two-step thermal ALD of Cu on Cu(111), with a [CuI]3 dose followed by a HCOOH dose, doses: 10 Pa for 2 s then 100 Pa for 10 s, with 5 s purges
functional: a mean-field microkinetic model on r²SCAN+rVV10//rev-vdW-DF2 (worse than guessing on published processes)
remark: this model missed its lab check; growth may be false or begin too cold, as the functionals may put it too far downhill; no growth of Cu
net Cu growth per cycle (100 °C): 0.00 atoms/nm²
net Cu growth per cycle (200 °C): 0.00 atoms/nm²
net Cu growth per cycle (300 °C): 0.0050 atoms/nm²